First-principles data

- Lu2CI2 (P-3m1, No. 164): DFT-HSE06 calculated least direct gap 1.79 eV, calculated band gap with spin-orbit coupling 0.74 eV, calculated least direct gap with spin-orbit coupling 1.72 eV
- Ti3VZn2 (Cmmm, No. 65): DFT-r2SCAN states at the Fermi level per eV per atom of its element (Ti 3d) 0.69, states at the Fermi level per eV per atom of its element (V 3d) 0.48, states at the Fermi level per eV per atom of its element (Zn 3d) 0.013
- TiReSi (P-62m, No. 189): DFT-r2SCAN resistivity times mean free path along worst axis 60.7 ×10⁻¹⁶ Ω m²
- ScFe4P12 (Im-3, No. 204): DFT-r2SCAN mean Bader charge (Sc) 1.72 e, mean Bader charge (Fe) 0.26 e, mean Bader charge (P) -0.23 e
- CuCoIrS4 (Imma, No. 74): DFT-r2SCAN resistivity times mean free path along worst axis 45.8 ×10⁻¹⁶ Ω m²
- CaVF5 (C2/c, No. 15): r2SCAN+U elastic constant (C46) -9.7 GPa
- CsK3Cu2As2 (Pm): r2SCAN+rVV10 shifted to the HSE06 gap refractive index at long wavelengths 2.50, electronic permittivity 6.27, refractive index at 589 nm 3.05, birefringence at long wavelengths 0.367, birefringence at 589 nm 1.001, onset of direct absorption at 1 per μm 1.93 eV
- Y2S3 (Ia-3, No. 206): r2SCAN+rVV10 bulk over shear modulus 2.52, longitudinal sound speed 5.46 km/s, transverse sound speed 2.78 km/s, mean sound speed 3.11 km/s, Debye temperature 316 K, minimum lattice thermal conductivity 0.71 W/(m K)
- CrTa2O5N (Cm, No. 8): r2SCAN+U calculated band gap 2.16 eV
- Pd3Zn3Al (R-3m): DFT-r2SCAN width of hyperbolic range 0.00 eV, mean interband ε2 from 800 to 2500 nm 61
- Pr3EuAl4O12 (C2, No. 5): DFT-r2SCAN net moment without the 4f moments of Pr 6 μB per formula unit, magnetisation without the 4f moments of Pr 0.33 T
- C8H9N3S (P2_1, No. 4): r2SCAN+rVV10 electron density of states mass 19 m_e, effective density of conduction states at 300 K 2.1e+21 per cm³, distance to the next conduction band 0.00 eV, hole mass 7.4 m_e, hole density of states mass 6.9 m_e, effective density of valence states at 300 K 4.6e+20 per cm³
- Na3Cr3VSe8 (R-3m, No. 166): DFT-r2SCAN states at the Fermi level 0.27 per eV per atom
- NaAgCdCl4 (Imma, No. 74): r2SCAN+rVV10 electron mass (along a) 0.35 m_e, electron mass (along c) 0.36 m_e, electron mass (along b) 0.39 m_e
- SrLa5Mg6 (Immm, No. 71): DFT-r2SCAN states at the Fermi level 0.94 per eV per atom
- Sb2AsP (R3m, No. 160): r2SCAN+rVV10 energy of formation 0.07 eV per atom
- PrHoH2Br4 (P-6m2): r2SCAN+rVV10 electron mass (in the ab plane) 2.5 m_e, electron mass (along c) 4.2 m_e
- La2Mg4CoCu (Amm2, No. 38): DFT-r2SCAN mean Bader basin volume (La) 27.6 Å³, mean Bader basin volume (Mg) 13.1 Å³, mean Bader basin volume (Co) 39.1 Å³, mean Bader basin volume (Cu) 37.2 Å³
- RaHCl (P4/nmm, No. 129): r2SCAN+rVV10 hole mass (in the ab plane) 6.3 m_e, hole mass (along c) 0.80 m_e
- Hf3Rh2Cu (P4/mmm, No. 123): DFT-r2SCAN states at the Fermi level per eV per atom of its element (Hf 5d) 0.76, states at the Fermi level per eV per atom of its element (Rh 4d) 0.47, states at the Fermi level per eV per atom of its element (Cu 3d) 0.20
- AgIr2O6 (P-31m, No. 162): DFT-r2SCAN states at the Fermi level per eV per atom of its element (Ag 4d) 0.38, states at the Fermi level per eV per atom of its element (Ir 5d) 0.86, states at the Fermi level per eV per atom of its element (O 2p) 0.30
- Ag2CuPtO4 (P2/m, No. 10): DFT-r2SCAN elastic constant (C11) 232 GPa, elastic constant (C12) 88.0 GPa, elastic constant (C13) 132 GPa, elastic constant (C22) 258 GPa, elastic constant (C23) 91.8 GPa, elastic constant (C33) 171 GPa
- Tl2CdSnCl6 (R-3, No. 148): r2SCAN+rVV10 volume 28.9 Å³ per atom
- CrRhO4 (I4_1md, No. 109): r2SCAN+U energy of formation -1.57 eV per atom